First-principles data

monoclinic Au3Pd2La2 [No. 12] was studied in r²SCAN+SOC, where its formation energy equals -0.8 eV/atom.

monoclinic Cu2MgSiSSe3 [No. 8] was studied in HSE06, where its formation energy equals -0.7 eV/atom.

AgZnPS3O [P1] was studied in SevenNet-l3i5 (machine-learned potential), where its formation energy equals -0.7 eV/atom.

Within MACE-MPA-0 (machine-learned potential), MoCoNi2 [Cmcm] is found to have a formation energy of -0.1 eV/atom.

InGaAl6Sb8 [Cm] was studied in PET-OMAD-S (machine-learned potential), where its formation energy equals -0.1 eV/atom.

tetragonal NiZrHf2 [No. 123] was studied in r²SCAN, where its formation energy equals -0.2 eV/atom.

Within SCAN+rVV10, monoclinic BiPd4P [No. 8] (remark: doubtful: it includes the strain energy of another functional's geometry) is found to have a formation energy of -0.3 eV/atom.

orthorhombic InTi3O [No. 63] was studied in PBEsol, where its formation energy equals -1.3 eV/atom.

Within SevenNet-l3i5+D3(BJ) (machine-learned potential), rhombohedral BiHg3AgO6 [No. 167] is found to have a formation energy of -0.5 eV/atom.

TaVGe [Pnma] was studied in mBEEF (remark: doubtful: it includes the strain energy of another functional's geometry), where its formation energy equals -0.5 eV/atom.

tetragonal Zr4ScN5 [No. 87] was studied in HSE06 (remark: doubtful: it includes the strain energy of another functional's geometry), where its formation energy equals -1.9 eV/atom.

hexagonal FeGe [P6/mmm] was studied in HSE06 (remark: doubtful: it includes the strain energy of another functional's geometry), where its formation energy equals 0.1 eV/atom.

Within r²SCAN, hexagonal AuAgBa2As2 [No. 187] is found to have a formation energy of -1.0 eV/atom.

tetragonal Co4LaB4 [No. 86] was studied in r²SCAN, where its formation energy equals -0.4 eV/atom.

Within r²SCAN+D3(BJ), monoclinic RhBiBr6 [No. 5] is found to have a formation energy of -0.9 eV/atom.

Within r²SCAN, arsenopyrite-type RhP2 [No. 14] is found to have a formation energy of -0.7 eV/atom.

Within vdW-DF3-opt1, trigonal Pd2LaCaAs2 [No. 164] (remark: doubtful: it includes the strain energy of another functional's geometry) is found to have a formation energy of -1.1 eV/atom.

Within PET-MAD-S 1.6 (machine-learned potential), trigonal Mo2Nb [No. 164] is found to have a formation energy of -0.1 eV/atom.

Within PET-OMat-S (machine-learned potential), rhombohedral NiBaGe2 [No. 166] is found to have a formation energy of -0.5 eV/atom.

Within MS-PBEl, orthorhombic Ag2Te3 [No. 71] (remark: doubtful: it includes the strain energy of another functional's geometry) is found to have a formation energy of 0.0 eV/atom.

Within LDA, YNiB4 [I4/mmm] (remark: doubtful: it includes the strain energy of another functional's geometry) is found to have a formation energy of -0.6 eV/atom.

orthorhombic ordered Mo0.25W0.75Pt [No. 42] was studied in AM05 (remark: doubtful: it includes the strain energy of another functional's geometry), where its formation energy equals -0.3 eV/atom.

orthorhombic IrNb2HfO8 [No. 65] was studied in r²SCAN, where its formation energy equals -2.6 eV/atom.

YAgAl [P-62m] was studied in PET-MAD-S 1.6 (machine-learned potential), where its formation energy equals -0.5 eV/atom.

Within LDA, orthorhombic Bi2HgSrBa [No. 36] (remark: doubtful: it includes the strain energy of another functional's geometry) is found to have a formation energy of -0.8 eV/atom.

ScTaO4 [P2/m] was studied in PBEsol (remark: doubtful: it includes the strain energy of another functional's geometry), where its formation energy equals -3.1 eV/atom.

tetragonal InY4Se3 [No. 139] was studied in PBEsol, where its formation energy equals -1.5 eV/atom.

Within MACE-MPA-0 (machine-learned potential), tetragonal Y5SiSe4 [No. 87] is found to have a formation energy of -1.7 eV/atom.

Within rVV10, a sheet of orthorhombic Sn2CaS5 [No. 59] (1L nanosheet) is found to have a formation energy of -0.8 eV/atom.

monoclinic Al7GaP4As4 [No. 8] was studied in SCAN+rVV10 (remark: doubtful: it includes the strain energy of another functional's geometry), where its formation energy equals -0.6 eV/atom.

Within vdW-DF-C09, KRb2Ag3O6 [P2/m] is found to have a formation energy of -0.8 eV/atom.

Within r²SCAN+D3(BJ)-ATM, tetragonal Pd3V2 [No. 139] (remark: doubtful: it includes the strain energy of another functional's geometry) is found to have a formation energy of -0.2 eV/atom.